Calculated properties

amorphous indium gallium zinc oxide with an atomic ratio of In:Ga:Zn = 1:3:6, Zn atom (with a share of the trapped electrons; neighbours O at 1.94, 1.98 and 1.99 Å; nearest metal Zn at 2.39 Å; 3.46 Å from the defect) at interstitial H (charge -1; as a hydroxyl; nearest metals Zn at 2.2 Å, Zn at 2.4 Å, Ga at 2.4 Å, Zn at 2.7 Å and Zn at 2.8 Å) by DFT (r2SCAN) (remark: such values missed their lab check; a learned potential made the glass; metals trap two of the electrons, and in HSE06 such forms are almost never as stable as charge +1; includes a lasting rearrangement of the glass; the sign means little, as η is near 1) -> ⁶⁷Zn quadrupole coupling constant (C_Q) -8.3 MHz, electric-field-gradient (EFG) asymmetry η 0.99